Calculated properties

an extra Mo atom in amorphous Zn2SiO4 (charge +3, mean over cells) was studied in r2SCAN+rVV10 on r2SCAN geometries (remark: not checked against measurements; a learned potential made the glass; a saddle is unconfirmed), where its barrier to migrate 10 Å from its lowest site equals 4.09 eV.

Within optB88-vdW//rev-vdW-DF2, the surface reaction Zn(C2H5)(ads) + MoOF4(ads) → Zn(C2H5)F(ads) + MoOF3(ads) on Mo(110) (remark: this method puts whole depositions too far uphill) is found to have a reaction energy (each species adsorbed separately) of -0.12 eV.

the gas-phase reaction Mg(OiPr)2 → Mg(OH)(OiPr) + propene was studied in PBE0-D3(BJ) (remark: not checked against measurements), where its activation enthalpy at 298 K (one step) equals 252.8 kJ/mol and its activation entropy at 298 K and 1 bar (one step) equals 0 J/(mol K).

Within ωB97M-V//ωB97X-D3(BJ), the gas-phase dissociative ionization e⁻ + iPrOH → iPr⁺ + OH + 2 e⁻ (parent molecule: isopropanol) is found to have a thermochemical threshold energy at 0 K of 11.24 eV.